{"formula": "Sr₂Ca₂SnGe", "sg": "Pmn2₁, No. 31", "xc": "PBE", "remark": "doubtful: it includes the strain energy of another functional's geometry", "ΔH_mix relative to SrCaSn (Pnma) and SrCaGe (Pnma) [meV atom⁻¹]": 8.355}